DFT results

monoclinic FeO$_{6}$RuSr$_{2}$(11$\bar{2}$) surface (space group C2/m, no. 12) by r2SCAN meta-GGA → surface energy 1.3 J/m2
Na4Ba8IBr3O24 (space group Pm-3m), (210) surface by r2SCAN meta-GGA → surface energy 0.9 J/m2
monoclinic AgGaSTe(221) surface (space group Cc, no. 9) by r2SCAN+rVV10 → surface energy 0.5 J/m2
orthorhombic CoSi$_{2}$Y(103) surface (space group Immm, no. 71), non-spin-polarized by r2SCAN meta-GGA → surface energy 1.5 J/m2
tetragonal Al$_{2}$MnO$_{2}$Ru$_{3}$Zr$_{6}$(112) surface (space group P4mm, no. 99) by r2SCAN meta-GGA → surface energy 1.9 J/m2
triclinic Al$_{2}$Ge$_{2}$O$_{7}$(010) surface (space group P$\bar{1}$, no. 2) by r2SCAN meta-GGA → surface energy 1.2 J/m2
rhombohedral Ga$_{3}$Pd$_{4}$Y(11$\bar{2}$0) surface (space group R3, no. 146) by r2SCAN meta-GGA → surface energy 1.3 J/m2
monoclinic BeCN$_{2}$(11$\bar{1}$) surface (space group Cc, no. 9) by r2SCAN meta-GGA → surface energy 1.3 J/m2